Computed values

Calculations on Mg$_5$TiPt$_6$ intermetallic (space group Immm) with DFT-r2SCAN yield an elastic constant (C11) of 218 GPa, an elastic constant (C12) of 114 GPa, an elastic constant (C13) of 106 GPa, an elastic constant (C22) of 190 GPa, an elastic constant (C23) of 124 GPa and an elastic constant (C33) of 219 GPa. Calculations on NaAgV2O4F4 (space group P2/c) with DFT-r2SCAN yield an elastic constant (C11) of 87.2 GPa, an elastic constant (C12) of 44.6 GPa, an elastic constant (C13) of 51.3 GPa, an elastic constant (C22) of 70.9 GPa, an elastic constant (C23) of 42.0 GPa and an elastic constant (C33) of 135 GPa. Calculations on Tl₂UTe₂O₈ (space group P-1) with DFT-r2SCAN yield an elastic constant (C45) of 4.2 GPa, an elastic constant (C46) of 1.1 GPa and an elastic constant (C56) of 2.0 GPa. With DFT-r2SCAN, we obtain for TiTa$_2$Pt intermetallic (space group Ama2) an elastic constant (C11) of 450 GPa, an elastic constant (C12) of 114 GPa, an elastic constant (C13) of 112 GPa, an elastic constant (C22) of 365 GPa, an elastic constant (C23) of 179 GPa and an elastic constant (C33) of 364 GPa. Calculations on K$_2$AuSb (potassium gold antimonide) (space group Cmcm) with r2SCAN+rVV10 yield an elastic constant (C11) of 42.6 GPa, an elastic constant (C12) of 12.4 GPa, an elastic constant (C13) of 5.6 GPa, an elastic constant (C22) of 44.3 GPa, an elastic constant (C23) of 22.6 GPa and an elastic constant (C33) of 29.5 GPa. With DFT-r2SCAN, we obtain for YRh$_6$Si$_4$ (yttrium rhodium silicide) (space group P-6m2) an elastic constant (C11) of 344 GPa, an elastic constant (C12) of 136 GPa, an elastic constant (C13) of 176 GPa, an elastic constant (C33) of 314 GPa and an elastic constant (C44) of 113 GPa. Calculations on HfNb2 (space group Fd-3m) with DFT-r2SCAN yield an elastic constant (C11) of 185 GPa, an elastic constant (C12) of 133 GPa and an elastic constant (C44) of 26.4 GPa. With DFT-r2SCAN, we obtain for Zr$_2$Ni$_3$Pt$_3$ intermetallic (space group Pmmm) an elastic constant (C44) of 100 GPa, an elastic constant (C55) of 110 GPa and an elastic constant (C66) of 122 GPa. With DFT-r2SCAN, we obtain for FeCo6 (space group C2/m) an elastic constant (C44) of 148 GPa, an elastic constant (C55) of 128 GPa, an elastic constant (C66) of 73.2 GPa, an elastic constant (C15) of 18.7 GPa, an elastic constant (C25) of 28.2 GPa and an elastic constant (C35) of -46.9 GPa. With r2SCAN+U, we obtain for CaMn$_3$(P$_2$O$_7$)$_2$ (space group P2$_1$/c) an elastic constant (C44) of 50.9 GPa, an elastic constant (C55) of 43.3 GPa, an elastic constant (C66) of 49.0 GPa, an elastic constant (C15) of -5.3 GPa, an elastic constant (C25) of 4.0 GPa and an elastic constant (C35) of 10.5 GPa. With DFT-r2SCAN, we obtain for La$_2$RhPd intermetallic (space group Amm2) an elastic constant (C44) of 16.8 GPa, an elastic constant (C55) of 34.7 GPa and an elastic constant (C66) of 20.6 GPa. Calculations on SrGeV$_2$O$_8$ (space group C2/m) with DFT-r2SCAN yield an elastic constant (C46) of -8.3 GPa. Calculations on RbNa$_5$Be$_8$O$_{11}$ (rubidium sodium beryllium oxide) (space group P-1) with DFT-r2SCAN yield an elastic constant (C11) of 204 GPa, an elastic constant (C12) of 44.2 GPa, an elastic constant (C13) of 31.2 GPa, an elastic constant (C22) of 196 GPa, an elastic constant (C23) of 36.6 GPa and an elastic constant (C33) of 91.9 GPa. With DFT-r2SCAN, we obtain for SrLaPt$_2$As$_2$ (strontium lanthanum platinum arsenide) (space group P-3m1) an elastic constant (C11) of 187 GPa, an elastic constant (C12) of 109 GPa, an elastic constant (C13) of 41.6 GPa, an elastic constant (C33) of 120 GPa, an elastic constant (C44) of 34.0 GPa and an elastic constant (C14) of -2.5 GPa. Calculations on Rb$_5$AuO$_2$Te (space group P4/mmm) with r2SCAN+rVV10 yield an elastic constant (C11) of 44.3 GPa, an elastic constant (C12) of 9.0 GPa, an elastic constant (C13) of 14.1 GPa, an elastic constant (C33) of 57.1 GPa, an elastic constant (C44) of 7.4 GPa and an elastic constant (C66) of 8.5 GPa. Calculations on BaMg$_2$Ga$_2$ intermetallic (space group I4/mmm) with DFT-r2SCAN yield an elastic constant (C11) of 86.8 GPa, an elastic constant (C12) of 13.3 GPa, an elastic constant (C13) of 26.0 GPa, an elastic constant (C33) of 68.3 GPa, an elastic constant (C44) of 36.6 GPa and an elastic constant (C66) of 29.4 GPa.